Task: estimate the DFT-r2SCAN result for Zr2ZnAl in I4/mmm.
Answer: density of states N(E) averaged over approximately E_F ± 0.2 eV 0.722 states/eV per atom and Fermi-surface average of v_F 3.962 10⁵ m/s

Q: What does DFT-HSE06 give for Ti₄RhAg(110) surface in P4/mmm, no. 123 (8.5 Å film)?
A: The density of states N(E) averaged over approximately E_F ± 0.2 eV is 0.657 states/eV per atom.

Q: What does DFT (LDA) give for the (100) surface of BaY2O2 in I4/mmm (7.9 Å film)?
A: The density of states N(E) averaged over approximately E_F ± 0.2 eV is 0.668 states/eV per atom.

Task: estimate the DFT-r2SCAN result for Cr₃N₂(0001) surface in R3̄c, no. 167 (7.1 Å film).
Answer: density of states N(E) averaged over approximately E_F ± 0.2 eV 0.909 states/eV per atom